Calculated properties

Compound & Symmetry & Case & Method & Remark & Result \\
\hline
Sr$_3$WO$_6$ & P2$_1$/c & - & evGW@r2SCAN & - & computed largest E$_g$ near the Fermi energy 5.583 eV; computed E$_{LUMO}$ − E$_{HOMO}$ 5.583 eV \\
Sr$_2$Pd$_4$PAs$_3$ & P$\bar{4}$m2 & point defect V$_\text{As}$[0] (4-fold site), 40-site supercell & AM05 & - & mean density of states in a window of roughly ±0.4 eV centred on E$_F$ 0.525 states/eV per atom \\
BaAgCuSb$_2$ & P4/nmm & (100) face, slab thickness = 4.7 Å & HSE06 & - & mean density of states in a window of roughly ±0.2 eV centred on E$_F$ 0.318 states/eV per atom \\
BeSe & P-3m1 & As substituting for Se, 1 in 18 & rMS-RPBEl & doubtful: the moment doesn't fit the electron count, so bands are partly filled on this k-mesh & total magnetization of the cell 0.776 μ_B; maximum local spin moment 0.150 μ_B \\
MoMnGaC & P6$_3$mc & - & r2SCAN+rVV10 & - & mean density of states in a window of roughly ±0.4 eV centred on E$_F$ 0.447 states/eV per atom; spin polarization around the Fermi energy -29.29 %; maximum local spin moment 2.368 μ_B \\
beta1-Cu$_3$Al & - & point defect Li$_\text{Cu}$ (next to 4 Al and 4 Cu), Li doping level: 16.7% & LDA & - & mean density of states in a window of roughly ±0.4 eV centred on E$_F$ 0.270 states/eV per atom \\
BaCuSbSe3 & P21/m & (010) surface, 4.1 Å film & HISS & doubtful: it includes the strain energy of another functional's geometry & specific surface energy 0.28 J m-2 \\
CuPd7Ag10 & Cm & middle pair & optB88-vdW & - & mean density of states in a window of roughly ±0.4 eV centred on E$_F$ 0.368 states/eV per atom \\
NiAs-type SnCu & - & point defect In$_\text{Sn}$, In doping level: 6.25% & HISS & - & mean density of states in a window of roughly ±0.4 eV centred on E$_F$ 0.232 states/eV per atom \\
HfNbPt2Ge2 & Pmn21 & - & MACE-MPA-0 (machine-learned potential) & - & ΔH$_f$ -0.74 eV per atom \\
VFe$_2$SnPb$_2$ & Amm2 & - & PET-OMat-S (machine-learned potential) & - & polycrystalline shear wave velocity 2.338 km/s; θ$_D$ from elastic constants 283.9 K \\
ScAl5N6 & P31m & (10-10) surface, 4.8 Å film & LDA & - & ionisation energy 5.88 eV \\